Crystal	Symmetry	System	Method	Remark	Formation energy [eV]
orthorhombic ZrNb2P	#63	neutral Zr antisite on the Nb site, relative to the pure elements, supercell of 24 atoms	DFT (r2SCAN)	-	0.16
monoclinic Al8P3As4Sb	#6	neutral Al antisite on the Sb site, relative to the pure elements, supercell of 64 atoms	MACE-MPA-0+D3(BJ) (machine-learned potential)	-	1.70
Ti5Ru8Al3	P2/m	neutral Ru vacancy (next to 6 Ru and 8 Ti), 32-atom cell, from the pure elements	PET-OMat-S (machine-learned potential)	-	2.63
Sc4Ru3Pd	P4/mmm	neutral Pd vacancy, 32-atom cell, from the pure elements	OFR2	doubtful: it includes the strain energy of another functional's geometry	2.33
monoclinic Pt2Cu3Al4	#10	neutral vacant Pt site (site 2 of 2), relative to the pure elements, supercell of 36 atoms	DFT (PBEsol)	-	2.09
monoclinic Ag3Ni3TeO8	#12	neutral Ni antisite on the Ag site (site 1 of 2), relative to the pure elements, supercell of 30 atoms	DFT (r2SCAN)	-	0.14
orthorhombic In2TiO5	#63	neutral vacant In site, relative to the pure elements, supercell of 48 atoms	DFT (LDA)	doubtful: it includes the strain energy of another functional's geometry	9.08
Ca2CdI6	P-31m	neutral Ca interstitial, 27-atom cell, from the pure elements	rVV10	doubtful	-0.76
tetragonal NpAs2	#129	neutral vacant As site (5-fold site), arsenic-rich, 24 atoms/cell	hybrid DFT (HSE06)	doubtful: it includes the strain energy of another functional's geometry	1.53
hexagonal Hf3Cu2Zn3	#189	neutral Cu antisite on the Zn site, relative to the pure elements, supercell of 24 atoms	r2SCAN+SOC	doubtful: it includes the strain energy of another functional's geometry	0.27
monoclinic NbW3S3Se5	#8	neutral vacant W site (site 2 of 3), relative to the pure elements, supercell of 24 atoms	optB88-vdW	doubtful: it includes the strain energy of another functional's geometry	3.43
tetragonal Y2In3Al3N8	#81	neutral vacant Y site (site 2 of 2), relative to the pure elements, supercell of 32 atoms	hybrid DFT (HSE06)	-	9.05
cubic MnFe2Al	#216	neutral vacant Mn site, relative to the pure elements, supercell of 32 atoms	hybrid DFT (HSE06)	doubtful: it includes the strain energy of another functional's geometry	-0.81
orthorhombic In6P2AsSb3	#25	neutral In interstitial, relative to the pure elements, supercell of 24 atoms	hybrid DFT (HSE06)	doubtful: it includes the strain energy of another functional's geometry	2.22
monoclinic Pb4S2SeTe	#5	neutral Pb antisite on the Te site, relative to the pure elements, supercell of 32 atoms	MACE-MPA-0 (machine-learned potential)	-	1.87
Sr5Si2As	I4/mcm	neutral As interstitial, 32-atom cell, from the pure elements	r2SCAN+SOC	doubtful: it includes the strain energy of another functional's geometry	-1.15
Fr2WF6	Fm-3m	neutral Fr interstitial, 36-atom cell, from the pure elements	DFT (PBEsol)	-	0.44
monoclinic Rb2Te5	#12	neutral vacant Te site (3-fold site), rubidium-rich, 28 atoms/cell	DFT (PBEsol)	-	-0.18
Fe4Pt3Ni9	Cmmm	neutral Fe vacancy (next to 8 Ni and 4 Pt), 32-atom cell, from the pure elements	DFT (PBEsol)	-	1.33
tetragonal W5Mo3	#123	neutral vacant Mo site (site 2 of 2), molybdenum-rich, 32 atoms/cell	DFT (r2SCAN)	-	3.86
orthorhombic In4NP3	#38	neutral vacant N site, relative to the pure elements, supercell of 32 atoms	DFT (r2SCAN)	-	0.78
orthorhombic Ba4Ga3Ge	#25	neutral vacant Ba site (next to 8 Ba, 3 Ga and 4 Ge), relative to the pure elements, supercell of 32 atoms	PET-MAD-S 1.6 (machine-learned potential)	-	2.20
tetragonal IrPdZnSn	#119	neutral vacant Sn site, relative to the pure elements, supercell of 32 atoms	PET-OMAD-S (machine-learned potential)	-	1.59
cubic Ti6InBi	#200	neutral Ti antisite on the In site, relative to the pure elements, supercell of 32 atoms	DFT (PBEsol)	-	0.41